DFT results

a shorted FeCAP made of (001)-oriented Pca21 HfO2 and (100)-oriented, oxygen-terminated IrO2 electrodes (8 cation planes thick, rutile IrO2 strained to fit the film, abrupt single-domain model, polarization counted from cubic fluorite, polarized from bottom to top, with one O moved from the film's outermost layer into the electrode at the bottom interface, one per 79 Å², neutral cell) was studied in LDA on r2SCAN+rVV10 geometries (remark: the same calculation in r2SCAN+rVV10 missed its lab check; the electrode is strained by up to 5.1%; includes a slide or shear of the stack; the film became distorted at an interface), where its energy to move that O into the electrode equals 4.65 eV.